Calculated properties

monoclinic ZrO2 [P21/c], interstitial C, charge +1, spin 1/2, about C1 symmetry, nucleus: Zr with 7 O at 2.04 to 2.26 Å, 3.02 Å from the atom with the most spin | PBEsol on HSE06 geometries (remark: this charge is never the stable one) | ⁹¹Zr nuclear quadrupole coupling constant (NQCC): -15.4 MHz | N↑ − N↓ in the atom's Voronoi cell: 0.021 electrons